DFT results

* UNi$_4$P$_2$ in P4$_2$/mnm, No. 136: r2SCAN shear modulus μ 73 GPa, Young's modulus of elasticity 193 GPa
* YCr(BO3)2 in R-3: r²SCAN+U density 4.21 g cm⁻³, signed distance to the hull of all other phases (positive above) 14 meV/atom